Computed values

substitutional Si at the Ti site in an amorphous HfO2 stack between TiN(001) electrodes, in the electrode's outer plane at interface 1, at a site bonded to 5 N + 1 O, 8.6×10¹³ per cm²; r²SCAN (remark: one site in one model); nearest-neighbor distance of the Si atom, to O 1.700 Å; QTAIM atomic charge of Si 3.09 e